formula & space group & case & functional & average Hubbard interaction ⟨U⟩ by the linear-response (LR) method [eV] & linear-response inter-site V averaged over the ligands [eV] & d-orbital contribution to the valence band maximum from PBEsol+U+V [%] \\
\hline
orthorhombic Mn$_7$O$_6$F$_2$ & No. 44 & element: Mn & PBEsol+U+V & 6.25 & 0.82 & 32 \\